DFT results

Formula  Symmetry  Theory  Density of states at the Fermi level [per eV per atom]
orthorhombic Cu5Au6Si  Immm  DFT-r2SCAN  0.29
NbVMoFe  F-43m  DFT-r2SCAN  0.58
monoclinic La3RhGa  C2/m  DFT-r2SCAN  0.76
MgAl11  P6/mmm  DFT-r2SCAN  0.40
cubic ScPdZnGa  F-43m  DFT-r2SCAN  0.36
orthorhombic TaCrCo  Imma  DFT-r2SCAN  0.91
tetragonal MgRh2Sn  P4/mmm  DFT-r2SCAN  0.26
hexagonal Sc3Mg3Pd2  P-62m  DFT-r2SCAN  0.63
tetragonal Ir2HfAl  I4/mmm  DFT-r2SCAN  0.18
Ni5Pd5Pt2  C2/m  DFT-r2SCAN  1.03
rhombohedral AuIn3Sn2S8  R3m  DFT-r2SCAN  0.059
tetragonal Y2Pt3CuGe4  P-4m2  DFT-r2SCAN  0.42